Calculated properties

formula  space group  functional  average electron effective mass [m₀]
Ca3S2Se  P-3m1  DFT-PBEsol  0.39